formula & symmetry & system & method & remark & Hall carrier density at 295 K from the absolute value of the average Hall coefficient [×10²² cm⁻³] & Hall mobility μ_H at 295 K per nanometer of mean free path [cm²/(V s)] \\
\hline
CaCuSn & Imm2 & at the r2SCAN equilibrium geometry, lattice constants ordered a < c < b & PBEsol + Boltzmann transport with a constant mean free path & the same calculation in r2SCAN missed its lab check; so anisotropic that a polycrystal's value can lie far from the mean & 1.35 & 1.73 \\